r²SCAN+U gives RbMnHP3O10 (C2/c) an electrons per atom (filled shells, P 3p) of 1.1, a band centre from the valence band top (filled shells, P 3p) of -6.33 eV, an electrons per atom (filled shells, O 2p) of 5.0 and a band centre from the valence band top (filled shells, O 2p) of -3.80 eV. r2SCAN meta-GGA predicts that LaYIrGe2 (C2/m) has a mean interband ε2 from 800 to 2500 nm of 26. HSE06 hybrid DFT predicts that Na2TaPN4 (I-4) has a calculated least direct gap of 4.40 eV, a calculated band gap with spin-orbit coupling of 4.05 eV and a calculated least direct gap with spin-orbit coupling of 4.37 eV. r2SCAN meta-GGA gives ScCo6Ge6 (Imm2) a plasma frequency of 2.71 eV, a rms Fermi velocity of 3.32 ×10⁵ m/s, a resistivity times mean free path of 24.4 ×10⁻¹⁶ Ω m², a lowest plasma frequency of 1.66 eV, a highest plasma frequency of 4.06 eV and a resistivity times mean free path along best axis of 10.8 ×10⁻¹⁶ Ω m².